Simulation summary

Within WC, intermetallic Fe5Pb (space group P-3m1) (spin-unpolarized) (remark: doubtful: it includes the strain energy of another functional's geometry) is found to have an E − EFM (reference started ferromagnetic) of 354.3 meV per Fe atom. Within optB86b-vdW, Fe5Si (space group C2/m) (no spin) (remark: doubtful: it includes the strain energy of another functional's geometry) is found to have an E − EFM (reference started ferromagnetic) of 103.2 meV per Fe atom. Within SCAN, Ba1 Fe1 O6 Sb1 (space group P312) (spin-unpolarized) (remark: doubtful: it includes the strain energy of another functional's geometry) is found to have an E − EFM (reference started ferromagnetic) of 1759 meV per Fe atom. Within DFT-HSE06, Fe6InGaB (iron indium gallium boride) (space group P-6) (spin-unpolarized) (remark: doubtful: it includes the strain energy of another functional's geometry) is found to have an E − EFM (reference started ferromagnetic) of 1928 meV per Fe atom. intermetallic Fe8Au (space group Immm) (opposite spins on successive (001) layers) was studied in DFT-HSE06 (remark: doubtful: it includes the strain energy of another functional's geometry), where its E − EFM (reference started ferromagnetic) equals 689.0 meV per Fe atom. Within DFT-HSE06, intermetallic Fe5Ga (space group C2/m) (spin-unpolarized) (remark: doubtful: it includes the strain energy of another functional's geometry) is found to have an E − EFM (reference started ferromagnetic) of 1935 meV per Fe atom. Within DFT (LDA), Ag2 Al1 Cl6 Fe1 I2 (space group P1) (spin-unpolarized) (remark: doubtful: it includes the strain energy of another functional's geometry) is found to have an E − EFM (reference started ferromagnetic) of 1502 meV per Fe atom. Within DFT-r2SCAN, BaLaFe2O5 (barium lanthanum iron oxide) (space group P4/mmm) (opposite spins on successive (001) layers) (remark: doubtful: it includes the strain energy of another functional's geometry) is found to have an E − EFM (reference started ferromagnetic) of 54.04 meV per Fe atom. intermetallic FePt2 (space group I4_1/amd) (spin-unpolarized) was studied in rMS-RPBEl (remark: doubtful: it includes the strain energy of another functional's geometry), where its E − EFM (reference started ferromagnetic) equals 1169 meV per Fe atom. Within DFT-r2SCAN, Fe4N3 (iron nitride) (space group I4/mmm) (opposite spins on successive (100) layers) (remark: doubtful: it includes the strain energy of another functional's geometry) is found to have an E − EFM (reference started ferromagnetic) of 59.59 meV per Fe atom. FePdB2 (space group Imma) (no spin) was studied in DFT-r2SCAN (remark: doubtful: it includes the strain energy of another functional's geometry), where its E − EFM (reference started ferromagnetic) equals 151.9 meV per Fe atom. Within DFT-r2SCAN, intermetallic FeSn (space group C2/m) (opposite spins on successive (010) layers) (remark: doubtful: it includes the strain energy of another functional's geometry) is found to have an E − EFM (reference started ferromagnetic) of 30.07 meV per Fe atom. Within DFT (LDA), trigonal FeGa2S4 (spin-unpolarized) (remark: doubtful: it includes the strain energy of another functional's geometry) is found to have an E − EFM (reference started ferromagnetic) of -748.8 meV per Fe atom. Within WC, CsFeI3 (cesium iron iodide) (space group P6_3/mmc) (spin-unpolarized) (remark: doubtful: it includes the strain energy of another functional's geometry) is found to have an E − EFM (reference started ferromagnetic) of 993.1 meV per Fe atom. Within AM05+U, Ba1 Fe1 La1 O6 Sn1 (space group Pc) (opposite spins on successive (001) layers) (remark: doubtful: it includes the strain energy of another functional's geometry) is found to have an E − EFM (reference started ferromagnetic) of -24.23 meV per Fe atom. Hf2NbFe4Ge4 (hafnium niobium iron germanide) (space group Immm) (spin-unpolarized) was studied in DFT (LDA) (remark: doubtful: it includes the strain energy of another functional's geometry), where its E − EFM (reference started ferromagnetic) equals -124.0 meV per Fe atom. Within DFT-r2SCAN, Y2FeC2 (yttrium iron carbide) (space group C2/m) (opposite spins on successive (100) layers) (remark: doubtful: it includes the strain energy of another functional's geometry) is found to have an E − EFM (reference started ferromagnetic) of -108.8 meV per Fe atom. Within DFT (LDA), Hf4FeZn3 (space group P4/mmm) (no spin) (remark: doubtful: it includes the strain energy of another functional's geometry) is found to have an E − EFM (reference started ferromagnetic) of 15.58 meV per Fe atom. intermetallic Fe2Pt5Zn (space group I4/mmm) (opposite spins on successive (100) layers) was studied in HSE12 (remark: doubtful: it includes the strain energy of another functional's geometry), where its E − EFM (reference started ferromagnetic) equals 48.89 meV per Fe atom. intermetallic Fe2Pd6Au (space group Fmmm) (spin-unpolarized) was studied in r²SCAN-L (remark: doubtful: it includes the strain energy of another functional's geometry), where its E − EFM (reference started ferromagnetic) equals 1408 meV per Fe atom. LiFeI4 (space group P2/m) (spins alternating (010) planes) was studied in optB88-vdW+SOC (remark: doubtful: it includes the strain energy of another functional's geometry), where its E − EFM (reference started ferromagnetic) equals -75.55 meV per Fe atom. Within vdW-DF, BaLa2FeS5 (space group I4/mcm) (no spin) (remark: doubtful: it includes the strain energy of another functional's geometry) is found to have an E − EFM (reference started ferromagnetic) of 1336 meV per Fe atom. Within DFT-HSE06, Sr3LaTa2Fe2O12 (space group P1) (spins alternating (001) planes) (remark: doubtful: it includes the strain energy of another functional's geometry) is found to have an E − EFM (reference started ferromagnetic) of 1.09 meV per Fe atom. Within DFT-HSE06, intermetallic Ta2WFe (space group P4/mmm) (opposite spins on successive (001) layers) (remark: doubtful: it includes the strain energy of another functional's geometry) is found to have an E − EFM (reference started ferromagnetic) of 36.56 meV per Fe atom. Within LDA (VWN), intermetallic Hf4NbFe5 (space group P4/mmm) (spin-unpolarized) (remark: doubtful: it includes the strain energy of another functional's geometry) is found to have an E − EFM (reference started ferromagnetic) of 0.71 meV per Fe atom. Within DFT-r2SCAN, ScFeSb (scandium iron antimonide) (space group P6_3mc) (opposite spins on successive (11-20) layers) (remark: doubtful: it includes the strain energy of another functional's geometry) is found to have an E − EFM (reference started ferromagnetic) of -38.45 meV per Fe atom. intermetallic Pd3Fe7 (space group C2/m) (spin-unpolarized) was studied in r²SCAN+rVV10 (remark: doubtful: it includes the strain energy of another functional's geometry), where its E − EFM (reference started ferromagnetic) equals 1092 meV per Fe atom. Within rSCAN, BaFePtO6 (barium iron platinum oxide) (space group P-31c) (spin-unpolarized) (remark: doubtful: it includes the strain energy of another functional's geometry) is found to have an E − EFM (reference started ferromagnetic) of 879.6 meV per Fe atom. Within DFT-HSE06, intermetallic Cd3Y4Fe2 (space group P2/m) (opposite spins on successive (010) layers) (remark: doubtful: it includes the strain energy of another functional's geometry) is found to have an E − EFM (reference started ferromagnetic) of 228.2 meV per Fe atom. Within DFT-PBEsol, Sc3FeO6 (scandium iron oxide) (space group Cmc2_1) (spin-unpolarized) is found to have an E − EFM (reference started ferromagnetic) of 1472 meV per Fe atom. Fe2InGa3Se8 (iron indium gallium selenide) (space group C2) (spin-unpolarized) was studied in DFT-r2SCAN (remark: doubtful: it includes the strain energy of another functional's geometry), where its E − EFM (reference started ferromagnetic) equals 2154 meV per Fe atom. Within MS0, intermetallic Fe2Pt3Al (space group Cmmm) (spin-unpolarized) (remark: doubtful: it includes the strain energy of another functional's geometry) is found to have an E − EFM (reference started ferromagnetic) of 992.2 meV per Fe atom.